Simulation summary

compound; symmetry; case; method; remark; result
amorphous oxide with a metal composition of In:Ga:Zn = 1:2:1; -; "O atom (neighbours Ga at 1.84 Å (which has 3 O), Zn at 1.91 Å (4 O), Zn at 1.92 Å (4 O); 3.19 Å from the defect) at an O vacancy (charge +1; the missing O was bonded to 1 In and 2 Ga; nearest metals Ga at 1.7 Å, In at 2.7 Å, Ga at 2.9 Å, Ga at 3.0 Å and Zn at 3.1 Å)"; HSE06 on r²SCAN geometries; "not checked against measurements; a learned potential made the glass; this form is never the stable one in HSE06"; "isotropic ¹⁷O hyperfine coupling -45.9 MHz; principal ¹⁷O hyperfine value (smallest in size) -35.7 MHz; principal ¹⁷O hyperfine value (middle in size) -35.9 MHz; principal ¹⁷O hyperfine value (largest in size) -66.1 MHz"
decomposition of surface-bound SiHBr3 to surface-bound SiHBr2 and bromine adatom on Mo(110); -; -; optB88-vdW//rev-vdW-DF2; not checked against measurements; reaction energy (each species adsorbed separately) -2.50 eV
N_i in a supercell of amorphous Al2O3 between TiN(001) electrode slabs; -; 1.7 Å from the electrode's outer plane at interface 1, 8.6×10¹³ per cm²; PBEsol; "one site in one model; includes a wider rearrangement of the stack; not checked against measurements"; formation energy at the electrode's Fermi level (against N2 molecules) 1.22 eV
initially bare NiSi(010), in the setting Pnma, whose b is the shortest axis, after adsorbing 0.9 Cl per nm²; -; 1.13 nm² cell; r²SCAN+rVV10; the starting surface has a lower form; "work function 4.94 eV; change in work function from the unmodified surface 0.16 eV"
GaN(10-10), with one NH2 on each top Ga and one H on each top N; -; band of the scissor of NH2 bonded to Ga (6 modes per cell), 1.0 nm² cell; PBEsol; not checked against measurements; infrared intensity (per cell, field normal to the surface) 58 km/mol
SnRhY; P-62m; r2SCAN structure; HSE06 + Boltzmann transport with a constant mean free path; not checked against measurements; "transverse orbital magnetoresistance Δρ/ρ (averaged over three axes, with field times mean free path at 100 T nm) 1.5 %; transverse orbital magnetoresistance Δρ/ρ (averaged over three axes, with field times mean free path at 1000 T nm) 36 %; longitudinal orbital magnetoresistance Δρ/ρ (averaged over three axes, with field times mean free path at 100 T nm) 0.56 %; longitudinal orbital magnetoresistance Δρ/ρ (averaged over three axes, with field times mean free path at 1000 T nm) 11 %"
CH2CHI adsorbed on Pt(111); -; -; detailed balance with unit sticking on rev-vdW-DF2; this method missed its lab check on binding energies; "log10 of the desorption rate constant in s⁻¹ (200 °C) -5.0; log10 of the desorption rate constant in s⁻¹ (300 °C) -1.1; log10 of the desorption rate constant in s⁻¹ (400 °C) 1.7"
amorphous In-Ga-Zn oxide (In:Ga:Zn = 2:1:2); -; "Zn atom (with a share of the trapped electrons; neighbours O at 1.96, 1.99 and 2.30 Å; nearest metal Zn at 2.42 Å; 3.77 Å from the defect) at interstitial H (charge -1; as a hydroxyl; nearest metals Zn at 2.6 Å, In at 2.7 Å, In at 2.7 Å, In at 2.8 Å and Zn at 3.0 Å)"; r²SCAN; "a learned potential made the glass; metals trap two of the electrons, and in HSE06 such forms are almost never as stable as charge +1; includes a lasting rearrangement of the glass"; gain of s electrons in the atom's sphere (relative to the same atom without the defect) 0.07
wurtzite CoO(0001) with 5.7 bridging OH per nm² (a model of cobalt's native oxide); -; reaction O-H* + Hf(NEtMe)4 → O-Hf(NEtMe)3* + HNEtMe (Hf(NEtMe)4 = tetrakis(ethylmethylamido)hafnium), 1.40 nm² cell; r²SCAN+rVV10; not checked against measurements; "reaction energy (from the separated reactants to the adsorbed products) -3.25 eV; reaction energy (from the separated reactants to the separated products) -2.50 eV; desorption energy of the gaseous product 0.75 eV"
(10-10) face of AlN whose topmost Al atoms each carry one NH2 and whose topmost N atoms each carry one H; -; "band of the Al-N stretch of NH2 bonded to Al (mixed with the motion of the slab's own bonds; the lower in wavenumber of 2 such; 2 modes per cell) at the reacting site before the step N-H* + Hf(NMe2)4 → N-Hf(NMe2)3* + HNMe2, 0.9 nm² cell"; PBEsol; -; mean length of the stretching bonds 1.843 Å
free pair of neutral argon and selenium atoms; -; lowest electronic state found, relative to the separate atoms; scalar-relativistic MP2; not checked against measurements; "interaction energy (1.5 Å apart) 13.93 eV; interaction energy (1.6 Å apart) 9.225 eV; interaction energy (1.8 Å apart) 4.265 eV; interaction energy (2 Å apart) 2.285 eV; interaction energy (2.2 Å apart) 1.570 eV; interaction energy (2.4 Å apart) 1.112 eV"
elementary step NH2* → NH* + H* on the Si termination of tetragonal MoSi2(112) at 9.7 nm⁻² N precoverage; -; 1.24 nm² cell; harmonic transition-state theory on optB88-vdW//rev-vdW-DF2; "the same calculation in rev-vdW-DF2 missed its lab check on clean surfaces' barriers; the surface itself rearranges; the layer rearranges into a lower form than its reference; the layer has a lower arrangement that the search missed; the barrier may be too high, as the path starts above the reactants' lowest state; may include a further rebuilding of the surface; the barrier may be too low, as DFT didn't follow the whole path"; log10 of the backward rate constant in s⁻¹ (300 °C, per site at unit coverages) -8.3
Si2ON2; Cmc21; substitutional Li on the Si site, with the pure elements as reservoirs; HSE06; not checked against measurements; "formation energy with Fermi level in mid gap 5.80 eV; most stable charge with Fermi level in mid gap -3 e; formation energy with Fermi level at valence band top (charge +3) 5.67 eV; formation energy with Fermi level at valence band top (charge +1) 7.17 eV; formation energy with Fermi level at valence band top (charge -1) 10.51 eV; formation energy with Fermi level at valence band top (charge -2) 12.80 eV"
β-ZrF4(-111); -; reaction Zr* + 4 F* + Al(CH3)3(g) → Zr vacancy + ZrF3(CH3)(g) + AlF(CH3)2(g) at a top Zr atom (originally bonded to 6 F), 1.80 nm² cell; HSE06-D3(BJ)//r²SCAN+rVV10; r2SCAN+rVV10 missed its lab check on which materials etch; overall reaction energy per atom removed 2.64 eV
gas-phase EI fragmentation pathway SnCl2Br + e⁻ → SnCl2 + Br⁺ + 2e⁻; -; -; PBE0-D3(BJ)//ωB97X-D3(BJ); not checked against measurements; thermochemical threshold energy at 0 K 13.19 eV
N dangling bond (backed by three Ga) near the interface of Si3N4 on the polar faces of GaN; -; 0.9 Å into the GaN from interface 2, the N face, (000-1), of GaN against Si3N4, total charge 0, reaction: N• + H2 → N-H + H; RPBE + transition-state theory with a kT/h prefactor; "one path at one site in one model; the released atom ends up bonded, not free; no saddle lies above both ends; not checked against measurements"; "log10 of the zero-point-corrected reverse rate per second (at 125 °C) 1.4; log10 of the zero-point-corrected reverse rate per second (at 400 °C) 6.3"
monoclinic HfO2; -; interstitial H atom, charge 0, spin 1/2, about C1 symmetry; PBEsol on HSE06 geometries; this charge is never the stable one; "net spin on all the H atoms 0.54 electrons; net spin on all the Hf atoms 0.08 electrons; net spin on all the O atoms 0.37 electrons"
Ir(111)-(2×2) with 0.25 ML of O in fcc sites; -; "C atom (in C2H5Ga; bonded to 3 H and C) of reacted GaEt3 (split into C2H5Ga (on Ir and O), C2H5 (on O) and C2H5 (on Ir)), coverage 0.98 per nm²"; PBEsol ΔSCF on r²SCAN+rVV10 geometries; "its lab check passed, but had no case like this; other products may be lower"; core-level C 1s binding energy (from the Fermi level, calibrated to one measured line) 284.07 eV
amorphous Al2O3 with 7.2 OH per nm²; -; reaction Mo(cht)(CO)3 → Mo(cht)(CO)2* + CO (Mo(cht)(CO)3 = tricarbonyl(cycloheptatriene)molybdenum), 1.11 nm² cell; optB88-vdW//r²SCAN+rVV10; "r2SCAN+rVV10 missed its lab check on barriers; one patch of a glass that a learned potential made; the slab has a lower form"; "activation barrier (from the adsorbed state) 1.42 eV; transition-state energy (relative to the separated reactants) 0.15 eV"
gas-phase DEA reaction SiF2I2 + e⁻ → SiF2I⁻ + I; -; -; r²SCAN-D4//ωB97X-D3(BJ); not checked against measurements; thermochemical threshold energy at 0 K 0.42 eV
gaseous bis(cyclopentadienyl)magnesium (MgCp2); -; Mg atom (bonded to 10 C), isolated molecule; r²SCAN+rVV10; -; bond length Mg-C 2.32 Å
beta-Si3N4; -; substitutional Os on the Si site, in its lowest form at each charge; HSE06; "the supercell may bias an open shell's anisotropy; not checked against measurements"; "change in formation energy at a hydrostatic volume change of -1.5% (charge +1, Fermi level at the valence band top) 157 meV; change in formation energy at a hydrostatic volume change of +1.5% (charge +1, Fermi level at the valence band top) -160 meV; change in formation energy at -2% biaxial strain in the (001) plane (charge +1, Fermi level at the valence band top) 198 meV; change in formation energy at +2% biaxial strain in the (001) plane (charge +1, Fermi level at the valence band top) -330 meV; change in formation energy at -1% strain under uniaxial stress along [100] in the most favourable orientation (charge +1, Fermi level at the valence band top) -29 meV; change in formation energy at +1% strain under uniaxial stress along [100] in the most favourable orientation (charge +1, Fermi level at the valence band top) -81 meV"
gas-phase ion-pair formation e⁻ + CoCp → Co⁺ + Cp⁻ + e⁻; -; -; PBE0-D3(BJ)//ωB97X-D3(BJ); not checked against measurements; thermochemical threshold energy at 0 K 8.72 eV
CHC adsorbed on Si-terminated tetragonal WSi2(112); -; -; rev-vdW-DF2; this method missed its lab check; formation energy (against CH4(g) and H2(g)) 2.43 eV